First-principles data

orthorhombic Cs1 Fr3 H4 Pt2 [Amm2, #38] (+1.5% biaxial strain in the (100) plane) was studied in HISS, where its volume equals 28 Å³/atom.